Computed values

Within r2SCAN meta-GGA, Ga6YZn6 (space group Immm) is found to have a stiffness coefficient c11 of 88.1 GPa, a stiffness coefficient c12 of 62.2 GPa, a stiffness coefficient c13 of 59.1 GPa, a stiffness coefficient c22 of 132 GPa, a stiffness coefficient c23 of 65.9 GPa and a stiffness coefficient c33 of 114 GPa. Within r2SCAN+rVV10, CsHfS3 (space group C2/c) is found to have a mean Bader charge on cesium atoms of 0.82 e, a mean Bader charge on hafnium atoms of 2.23 e and a mean Bader charge on sulfur atoms of -1.02 e. Within r2SCAN+rVV10, F5GaIn2 (space group C2/c) is found to have a stiffness coefficient c44 of 8.6 GPa, a stiffness coefficient c55 of 18.0 GPa, a stiffness coefficient c66 of 3.2 GPa, a stiffness coefficient c15 of -3.8 GPa, a stiffness coefficient c25 of 1.7 GPa and a stiffness coefficient c35 of -14.0 GPa. Within r2SCAN shifted to the HSE06 gap, O17P6Sr2 (space group P21) is found to have a long-wavelength refractive index of 1.59, an ε_inf of 2.52, an index of refraction at 589 nm of 1.60, a long-wavelength Δn of 0.014, a Δn at 589 nm of 0.014 and an Abbe number of 83.